compound & theory & remark & result \\
\hline
substitutional defect Ag_Mo in an unsupported 2H-MoS2 sheet one monolayer thick & r²SCAN+rVV10 & a lower bound, as the guest's own compounds aren't counted; not checked against measurements & E_f (q = 0, Mo-rich, μ_Ag = μ(fcc Ag)) 6.97 eV; E_f (q = 0, S-rich, μ_Ag = μ(fcc Ag)) 4.20 eV \\
Ta adsorbed on free-standing single-layer 2H-WSe2 & HSE & the same atoms are lower as another defect; not checked against measurements & formation enthalpy of the neutral defect with respect to bcc Ta 5.66 eV \\
substitutional defect Pd_W in an unsupported 2H-WS2 sheet one monolayer thick & HSE & a hybrid suits the metal reservoir poorly; a lower bound, as the guest's own compounds aren't counted; not checked against measurements & E_f (q = 0, W-rich, μ_Pd = μ(fcc Pd)) 5.14 eV; E_f (q = 0, S-rich, μ_Pd = μ(fcc Pd)) 2.40 eV \\